the reaction CH3CH2CH2C* → CH2CH2CH2C* + H* on Ru(0001) was studied in harmonic transition-state theory on r²SCAN+rVV10//rev-vdW-DF2 (remark: the same calculation in rev-vdW-DF2 missed its lab check on barriers), where its log₁₀ of the forward rate constant kf (s⁻¹) at 200 °C equals 6.6, its log₁₀ of the forward rate constant kf (s⁻¹) at 300 °C equals 7.5, its log₁₀ of the forward rate constant kf (s⁻¹) at 400 °C equals 8.2 and its log10 of the backward rate constant in site⁻¹ s⁻¹ at 300 °C and unit coverages equals 3.8.